First-principles data

AgFe₂OF₅ (space group Pmma) was studied in r2SCAN+U, where its E(trial's own order) − E(lowest order found, collinear or not) equals 0.0 meV per magnetic atom, its energy gain of noncollinear order at fixed geometry equals 0.0 meV per magnetic atom, its noncollinear stabilization energy relative to the most stable collinear configuration equals 0.0 meV per magnetic atom, its noncoplanar stabilization energy relative to the most stable coplanar or collinear spin configuration equals 0.0 meV per magnetic atom, its energy of the FM state above the lowest magnetic order (collinear or noncollinear) equals 183 meV per magnetic atom and its magnetisation with non-collinear order allowed equals 0.00 T.